[DFT (r2SCAN)] Sc2Ir6P in Fm-3m, No. 225: DOS at EF = 0.42 per eV per atom
[DFT (r2SCAN)] MgZr2Al in P4/mmm, No. 123: EFG Vzz (Mg) = -0.94 ×10²¹ V/m², magnesium electric field gradient (EFG) asymmetry parameter = 0.00, abs(CQ) for Mg = 4.51 MHz, highest-frequency Mg NQR line = 1.35 MHz, EFG Vzz (Zr) = 3.43 ×10²¹ V/m², zirconium electric field gradient (EFG) asymmetry parameter = 0.90